crystal & space group & system & method & result \\
\hline
GaRh2V & P4/mmm & - & PET-OMat-S (machine-learned potential) & shear modulus (Hill average) 88.74 GPa; Young's modulus (Hill average) 231.4 GPa; elastic constant C11 333.9 GPa; elastic constant C12 98.33 GPa; elastic constant C13 159.1 GPa; elastic constant C33 269.6 GPa \\
Al5Cu3Ag2 & Cm & platinum incorporated on the silver sublattice (PtAg) (12-fold site), 25% Pt doping & GGA-PBEsol & density of states within about 0.4 eV of the Fermi level 0.239 states/eV per atom \\
Ta3CrAl2C2 & P3m1 & neutral C-on-Al antisite (15-fold site), 32-atom cell & r²SCAN & density of states within about 0.4 eV of the Fermi level 0.448 states/eV per atom \\
Ni4PdFe4Mn & P4mm & - & PBEsol+DMFT & largest lasting moment of a d shell in the paramagnet 3.295 μB; largest instantaneous moment of a d shell 3.502 μB \\
Ir2Ta & Cmmm & - & r²SCAN & volume 15.3 Å³ per atom \\
Ag5LaBa2S6 & C2/m & oxygen incorporated on the sulfur sublattice (OS) (next to 5 Ag), site fraction 1/12 & TASK & calculated widest gap near the Fermi level 2.220 eV; calculated gap between filled and empty levels 2.220 eV \\
Sc3HfCo4 & Pmmm & - & WC & density of states within about 0.4 eV of the Fermi level 0.570 states/eV per atom; spin polarisation near the Fermi level 17.79 %; largest spin moment on one atom 0.550 μB \\
InAu2Sb & P4/mmm & (110) surface, 5.6 Å film & GGA-PBEsol & work function 4.41 eV \\
MoW2N3 & P-6m2 & neutral tungsten-on-molybdenum antisite defect (WMo), 24-site supercell & r²SCAN & density of states within about 0.4 eV of the Fermi level 0.459 states/eV per atom \\
RhKCs2Cl6(110) surface & Fm-3m & 7.4-Å-thick slab & r²SCAN & calculated band gap 2.00 eV \\
VCu3Ru5 & Imm2 & - & GGA-PBEsol & volume 12.7 Å³ per atom \\
Al4Ni2CoIr & I4mm & - & GGA-PBEsol & bulk modulus 193 GPa \\
ordered In0.2Ga0.8As0.8Sb0.2 & Cm & neutral missing arsenic atom (VAs) (site 4 of 4), 30-atom cell, μ_i = μ_i(pure element) & r2SCAN+rVV10+SOC & defect formation energy 3.71 eV \\
Ta4Al5 & I4/mmm & Zn substituting for Al (next to 8 Al and 4 Ta), 1 in 15 & GGA-PBEsol & density of states within about 0.4 eV of the Fermi level 0.409 states/eV per atom \\
Ir2NbYSb2 & Pmn2_1 & - & sX-LDA & calculated smallest direct gap 1.238 eV; hole mass (harmonic mean over directions) 0.473 m_e \\
GeC & P-6m2 & - & r2SCAN+D3(BJ) & calculated smallest direct gap 1.720 eV \\